DFT results

| compound | symmetry | system | method | remark | computed widest gap near the Fermi level [eV] | computed gap between filled and empty levels [eV] |
|---|---|---|---|---|---|---|
| Cs2Te3 | Immm | Sb substituting for Te (4-fold site), 1 in 21 | hybrid DFT (HSE06) | doubtful: the cells may differ in a second way, such as a distortion that only some of them made, so their differences needn't come from the stated change | 0.922 | 0.922 |